First-principles data

N_Se in Cu₂CdSiTe₂Se₂ (#42) (optimal growth conditions for forming the defect) was studied in r2SCAN+rVV10 with HSE06 band edges, where its energy of formation for net charge 0 with the electron chemical potential at the VBM equals 3.42 eV and its energy of formation for net charge -1 with the electron chemical potential at the VBM equals 3.46 eV.